r2SCAN's bands with HSE06's correction to the gap (with spin-orbit coupling) run on hexagonal Al3LuC3 in P63/mmc, temperature: 300, doping: 20 finished: calculated band gap with spin-orbit coupling, negative for an overlap = 0.70 eV
r2SCAN's bands with HSE06's correction to the gap (with spin-orbit coupling) run on rhombohedral InSbSi2Te6 in R3, temperature: 300, doping: 20 finished: calculated band gap with spin-orbit coupling, negative for an overlap = 0.92 eV
r²SCAN run on half-Heusler HfNiSn in F-43m, temperature: 300, doping: 20 finished: calculated band gap with spin-orbit coupling, negative for an overlap = 0.44 eV